Computed values

compound, space group, case, method, remark, result
Al3PAsSb, No. 156, at 2 GPa, PBE+D2, -, harmonic average of the effective mass of holes over crystal directions 0.252 m₀
YScO3, P3m1, on the lattice of LaScO3, rSCAN, doubtful, harmonic average of the effective mass of holes over crystal directions 1.250 m₀
GaAl2AsSb2, No. 156, -, DFT-PBE, -, harmonic average of the effective mass of holes over crystal directions 0.109 m₀; isotropic shear modulus μ (Hill approximation) 31.94 GPa; Hill-averaged Young's modulus 79.83 GPa; elastic constant C11 100.6 GPa; elastic constant C12 31.40 GPa
Ga4Al2P3As3, Pm, -, DFT-PBE, -, harmonic average of the effective mass of holes over crystal directions 0.183 m₀
germanium(II) fluoride, No. 62, "+1.5% biaxial strain in the (001) plane, other dimensions held", DFT (LDA), doubtful, harmonic average of the effective mass of holes over crystal directions 5.896 m₀
CdMg3S3Te, P3m1, +2% biaxial strain in the (0001) plane, DFT (r2SCAN), -, harmonic average of the effective mass of holes over crystal directions 0.526 m₀; ΔE vs. the undeformed cell 5.270 meV/atom; average in-plane stress (σ_xx + σ_yy)/2 (tensile > 0) 1.664 GPa
MgCdAl4O8, F-43m, -, DFT-PBEsol, doubtful, harmonic average of the effective mass of holes over crystal directions 1.067 m₀
K2RbBiCl6, No. 225, -, DFT (LDA), -, harmonic average of the effective mass of holes over crystal directions 0.977 m₀
zirconium(IV) bromide, No. 13, -1.5% biaxial strain in the (001) plane, rev-vdW-DF2, doubtful, harmonic average of the effective mass of holes over crystal directions 1.129 m₀
NaInF4, R-3m, -, DFT (LDA), doubtful, harmonic average of the effective mass of holes over crystal directions 3.216 m₀
WMoO4, No. 187, -1% biaxial strain in the (0001) plane, DFT (LDA), -, harmonic average of the effective mass of holes over crystal directions 0.481 m₀; ΔE vs. the undeformed cell 5.406 meV/atom; average in-plane stress (σ_xx + σ_yy)/2 (tensile > 0) -7.735 GPa
Li2TaAsO6, R3, +1.2% biaxial strain in the (0001) plane, DFT-PBE, -, harmonic average of the effective mass of holes over crystal directions 2.450 m₀; ΔE vs. the undeformed cell 2.338 meV/atom; average in-plane stress (σ_xx + σ_yy)/2 (tensile > 0) 3.135 GPa
TiGeO4, No. 31, -, RPBE, -, harmonic average of the effective mass of holes over crystal directions 1.795 m₀
thortveitite (scandium pyrosilicate), No. 12, +2% biaxial strain in the (001) plane, DFT (LDA), -, harmonic average of the effective mass of holes over crystal directions 1.978 m₀
YSc2N3, No. 63, -2.25% uniaxial strain along [010], DFT (LDA), -, harmonic average of the effective mass of holes over crystal directions 0.338 m₀
α-cristobalite SiO2, P43212, at 5 GPa, DFT (LDA), -, harmonic average of the effective mass of holes over crystal directions 1.855 m₀